DFT-PBE predicts that Lu<sub>2</sub>Zr<sub>2</sub>BS<sub>3</sub> (space group P-3m1) has a formation enthalpy of -1.52 eV per atom. DFT-PBE gives Th3Rh3Bi4 (space group I-43d) a formation enthalpy of -0.72 eV per atom.